Simulation summary

r2SCAN run on amorphous indium gallium zinc oxide with an atomic ratio of In:Ga:Zn = 1:4:1, O atom (bonded to 1 In and 2 Ga; 2.74 Å from the defect) at an O vacancy holding two H (charge +2; as one H on metal and a hydroxyl; the missing O was bonded to 3 Ga and 1 Zn; nearest metals Ga at 1.8 Å, Ga at 2.0 Å, Ga at 2.4 Å, Zn at 2.7 Å and Ga at 3.5 Å) (remark: not checked against measurements; a learned potential made the glass; without the cell's charged background, about 0.2 eV higher per unit of positive charge; with the core hole its sign may differ) finished: initial-state O 1s binding energy relative to the average for oxygen in the defect-free film = -0.10 eV, initial-state oxygen 1s core-electron binding energy minus that of the same atom without the defect = 0.06 eV
r2SCAN run on amorphous In-Zn oxide (In:Zn = 1:5), O atom (bonded to 2 In and 2 Zn; 2.90 Å from the defect) at an O vacancy holding one H (charge -1; as H on metal; the missing O was bonded to 4 Zn; nearest metals Zn at 1.9 Å, Zn at 1.9 Å, Zn at 2.0 Å, Zn at 2.5 Å and In at 3.0 Å) (remark: not checked against measurements; a learned potential made the glass; it may ionize in a larger cell; metals trap two of the electrons, and in HSE06 such forms are almost never as stable as charge +1; without the cell's charged background, about 0.2 eV higher per unit of positive charge; with the core hole its sign may differ) finished: initial-state O 1s binding energy relative to the average for oxygen in the defect-free film = -0.08 eV, initial-state oxygen 1s core-electron binding energy minus that of the same atom without the defect = -0.03 eV
r2SCAN run on amorphous In-Ga-O with In:Ga = 1:1, O atom (bonded to 1 In and 2 Ga; 3.70 Å from the defect) at two interstitial H from a split H2 (charge 0; as one H on metal and a hydroxyl; the metals nearest to either H are In at 1.8 Å, Ga at 2.3 Å, In at 2.7 Å, In at 2.7 Å and In at 2.8 Å) (remark: not checked against measurements; a learned potential made the glass; with the core hole its sign may differ) finished: initial-state O 1s binding energy relative to the average for oxygen in the defect-free film = 0.83 eV, initial-state oxygen 1s core-electron binding energy minus that of the same atom without the defect = 0.18 eV
r2SCAN run on amorphous indium gallium zinc oxide with an atomic ratio of In:Ga:Zn = 3:2:1, O atom (bonded to 2 In and 1 Ga; 3.55 Å from the defect) at an O vacancy (charge +2; the missing O was bonded to 1 In and 2 Ga; nearest metals Ga at 1.7 Å, In at 2.3 Å, Ga at 2.9 Å, Ga at 3.0 Å and In at 3.5 Å) (remark: not checked against measurements; a learned potential made the glass; without the cell's charged background, about 0.2 eV higher per unit of positive charge; with the core hole its sign may differ) finished: initial-state O 1s binding energy relative to the average for oxygen in the defect-free film = 0.02 eV, initial-state oxygen 1s core-electron binding energy minus that of the same atom without the defect = -0.16 eV
r2SCAN run on amorphous Ga-Zn-O with Ga:Zn = 5:1, O atom (bonded to 3 Ga; 3.38 Å from the defect) at an O vacancy (charge +2; the missing O was bonded to 3 Ga; nearest metals Ga at 1.9 Å, Ga at 2.8 Å, Ga at 2.9 Å, Ga at 3.1 Å and Ga at 3.6 Å) (remark: not checked against measurements; a learned potential made the glass; includes a lasting rearrangement of the glass; without the cell's charged background, about 0.2 eV higher per unit of positive charge; with the core hole its sign may differ) finished: initial-state O 1s binding energy relative to the average for oxygen in the defect-free film = 0.14 eV, initial-state oxygen 1s core-electron binding energy minus that of the same atom without the defect = 0.13 eV
r2SCAN run on amorphous In-Zn oxide (In:Zn = 1:1), O atom (bonded to 3 In and 1 Zn; 3.94 Å from the defect) at interstitial H (charge -1; as a hydroxyl; nearest metals In at 2.5 Å, In at 2.5 Å, In at 2.7 Å, Zn at 2.8 Å and In at 2.9 Å) (remark: not checked against measurements; a learned potential made the glass; it may ionize in a larger cell; metals trap two of the electrons, and in HSE06 such forms are almost never as stable as charge +1; without the cell's charged background, about 0.2 eV higher per unit of positive charge; with the core hole its sign may differ) finished: initial-state O 1s binding energy relative to the average for oxygen in the defect-free film = 0.17 eV, initial-state oxygen 1s core-electron binding energy minus that of the same atom without the defect = -0.16 eV
r2SCAN run on amorphous In-Zn oxide (In:Zn = 2:1), O atom (bonded to 2 In and 2 Zn; 3.59 Å from the defect) at interstitial H (charge +1; as a hydroxyl; nearest metals Zn at 2.4 Å, In at 2.6 Å, In at 2.8 Å, In at 2.8 Å and In at 3.4 Å) (remark: not checked against measurements; a learned potential made the glass; includes a lasting rearrangement of the glass; without the cell's charged background, about 0.2 eV higher per unit of positive charge; with the core hole its sign may differ) finished: initial-state O 1s binding energy relative to the average for oxygen in the defect-free film = -0.43 eV, initial-state oxygen 1s core-electron binding energy minus that of the same atom without the defect = -0.34 eV
r2SCAN run on amorphous indium gallium zinc oxide with an atomic ratio of In:Ga:Zn = 1:3:6, O atom (bonded to 1 Ga and 3 Zn; 3.65 Å from the defect) at interstitial H (charge +1; as a hydroxyl; nearest metals Zn at 2.2 Å, Zn at 2.4 Å, Ga at 2.4 Å, In at 2.7 Å and Zn at 2.8 Å) (remark: not checked against measurements; a learned potential made the glass; without the cell's charged background, about 0.2 eV higher per unit of positive charge; with the core hole its sign may differ) finished: initial-state O 1s binding energy relative to the average for oxygen in the defect-free film = 0.58 eV, initial-state oxygen 1s core-electron binding energy minus that of the same atom without the defect = 0.52 eV
r2SCAN run on amorphous Ga-Zn-O with Ga:Zn = 1:5, O atom (bonded to 1 Ga and 3 Zn; 3.68 Å from the defect) at an O vacancy holding one H (charge +1; as H on metal; the missing O was bonded to 1 Ga and 3 Zn; nearest metals Ga at 1.7 Å, Zn at 2.0 Å, Zn at 2.3 Å, Zn at 2.4 Å and Zn at 3.4 Å) (remark: not checked against measurements; a learned potential made the glass; without the cell's charged background, about 0.2 eV higher per unit of positive charge; with the core hole its sign may differ) finished: initial-state O 1s binding energy relative to the average for oxygen in the defect-free film = 0.53 eV, initial-state oxygen 1s core-electron binding energy minus that of the same atom without the defect = 0.04 eV
r2SCAN run on a-InGaZnO4 model prepared by cooling at 3 K/ps, O atom (bonded to 2 In, 1 Ga and 1 Zn; 3.40 Å from the defect) at interstitial H (charge +1; as a hydroxyl; nearest metals Zn at 2.3 Å, Zn at 2.4 Å, Zn at 2.5 Å, Ga at 2.6 Å and In at 2.9 Å) (remark: not checked against measurements; a learned potential made the glass; includes a lasting rearrangement of the glass; without the cell's charged background, about 0.2 eV higher per unit of positive charge; with the core hole its sign may differ) finished: initial-state O 1s binding energy relative to the average for oxygen in the defect-free film = -0.13 eV, initial-state oxygen 1s core-electron binding energy minus that of the same atom without the defect = 0.04 eV
r2SCAN run on amorphous Ga-Zn-O with Ga:Zn = 1:1, O atom (bonded to 2 Ga and 1 Zn; 2.74 Å from the defect) at interstitial H (charge -1; as H on metal; nearest metals Zn at 1.6 Å, Zn at 1.7 Å, Ga at 3.2 Å, Ga at 3.2 Å and Ga at 3.5 Å) (remark: not checked against measurements; a learned potential made the glass; usually not the lowest form at this charge; includes a lasting rearrangement of the glass; without the cell's charged background, about 0.2 eV higher per unit of positive charge; with the core hole its sign may differ) finished: initial-state O 1s binding energy relative to the average for oxygen in the defect-free film = 0.18 eV, initial-state oxygen 1s core-electron binding energy minus that of the same atom without the defect = 0.33 eV
r2SCAN run on amorphous In-Ga-O with In:Ga = 1:2, O atom (bonded to 1 In and 2 Ga; 3.88 Å from the defect) (the higher in shift of 2 such) at an O vacancy holding two H (charge +2; as one H on metal and a hydroxyl; the missing O was bonded to 2 Ga; nearest metals Ga at 1.8 Å, Ga at 2.0 Å, Ga at 2.7 Å, In at 3.3 Å and In at 3.5 Å) (remark: not checked against measurements; a learned potential made the glass; without the cell's charged background, about 0.2 eV higher per unit of positive charge; with the core hole its sign may differ) finished: initial-state O 1s binding energy relative to the average for oxygen in the defect-free film = 0.30 eV, initial-state oxygen 1s core-electron binding energy minus that of the same atom without the defect = -0.04 eV
r2SCAN run on amorphous Ga-Zn oxide (Ga:Zn = 2:1), O atom (bonded to 2 Ga and 1 Zn; 3.64 Å from the defect) (the higher in shift of 2 such) at interstitial H (charge -1; as H on metal; nearest metals Zn at 1.6 Å, Ga at 1.9 Å, Ga at 2.9 Å, Ga at 2.9 Å and Ga at 3.0 Å) (remark: not checked against measurements; a learned potential made the glass; usually not the lowest form at this charge; without the cell's charged background, about 0.2 eV higher per unit of positive charge; with the core hole its sign may differ) finished: initial-state O 1s binding energy relative to the average for oxygen in the defect-free film = -0.32 eV, initial-state oxygen 1s core-electron binding energy minus that of the same atom without the defect = -0.17 eV
r2SCAN run on amorphous In-Ga-O with In:Ga = 2:1, O atom (bonded to 3 In and 1 Ga; to 2 In and 1 Ga without the defect; 2.51 Å from the defect) at interstitial H (charge -1; as H on metal; nearest metals In at 1.8 Å, In at 2.3 Å, Ga at 2.5 Å, In at 3.2 Å and Ga at 3.5 Å) (remark: not checked against measurements; a learned potential made the glass; usually not the lowest form at this charge; without the cell's charged background, about 0.2 eV higher per unit of positive charge; with the core hole its sign may differ) finished: initial-state O 1s binding energy relative to the average for oxygen in the defect-free film = -0.19 eV, initial-state oxygen 1s core-electron binding energy minus that of the same atom without the defect = -0.12 eV
r2SCAN run on amorphous indium gallium zinc oxide with an atomic ratio of In:Ga:Zn = 2:1:1, O atom (bonded to 1 In and 2 Ga; 2.60 Å from the defect) at interstitial H (charge -1; as H on metal; nearest metals Ga at 1.6 Å, In at 2.6 Å, Ga at 2.7 Å, Zn at 2.7 Å and Ga at 2.8 Å) (remark: not checked against measurements; a learned potential made the glass; usually not the lowest form at this charge; without the cell's charged background, about 0.2 eV higher per unit of positive charge; with the core hole its sign may differ) finished: initial-state O 1s binding energy relative to the average for oxygen in the defect-free film = -0.33 eV, initial-state oxygen 1s core-electron binding energy minus that of the same atom without the defect = -0.15 eV
r2SCAN run on amorphous indium gallium zinc oxide with an atomic ratio of In:Ga:Zn = 1:1:4, O atom (bonded to 2 In and 2 Zn; 2.72 Å from the defect) at an O vacancy (charge +2; the missing O was bonded to 1 In and 2 Zn; nearest metals Zn at 1.9 Å, Zn at 2.2 Å, Zn at 2.6 Å, In at 3.0 Å and In at 3.4 Å) (remark: not checked against measurements; a learned potential made the glass; without the cell's charged background, about 0.2 eV higher per unit of positive charge; with the core hole its sign may differ) finished: initial-state O 1s binding energy relative to the average for oxygen in the defect-free film = 0.29 eV, initial-state oxygen 1s core-electron binding energy minus that of the same atom without the defect = 0.20 eV